Calculated properties

HSE06 with spin–orbit coupling predicts that free holes in AgP3O8 in C2/m (remark: The holes are so heavy that they may hop rather than move in bands, which the calculation assumes) has a Seebeck coefficient at 900 K (doping 1e+18 per cm³) of 844 μV/K, a Seebeck coefficient at 900 K (doping 1e+19 per cm³) of 645 μV/K, a Seebeck coefficient at 900 K (doping 1e+20 per cm³) of 446 μV/K and a Seebeck coefficient at 900 K (doping 1e+21 per cm³) of 244 μV/K.
HSE06 with spin–orbit coupling predicts that free holes in Ba3CaGe2 in Ibam has a Seebeck coefficient at 900 K (doping 1e+18 per cm³) of -48 μV/K, a Seebeck coefficient at 900 K (doping 1e+19 per cm³) of 166 μV/K, a Seebeck coefficient at 900 K (doping 1e+20 per cm³) of 228 μV/K and a Seebeck coefficient at 900 K (doping 1e+21 per cm³) of 84 μV/K.
r2SCAN with spin–orbit coupling gives free holes in SrTeO3 in P21/c (remark: The holes are so heavy that they may hop rather than move in bands, which the calculation assumes) a Seebeck coefficient at 900 K (doping 1e+18 per cm³) of 820 μV/K, a Seebeck coefficient at 900 K (doping 1e+19 per cm³) of 622 μV/K, a Seebeck coefficient at 900 K (doping 1e+20 per cm³) of 423 μV/K and a Seebeck coefficient at 900 K (doping 1e+21 per cm³) of 221 μV/K.
r2SCAN with spin–orbit coupling gives free holes in Sr2MgWN4 in Pmmn a Seebeck coefficient at 900 K (doping 1e+18 per cm³) of 829 μV/K, a Seebeck coefficient at 900 K (doping 1e+19 per cm³) of 631 μV/K, a Seebeck coefficient at 900 K (doping 1e+20 per cm³) of 432 μV/K and a Seebeck coefficient at 900 K (doping 1e+21 per cm³) of 236 μV/K.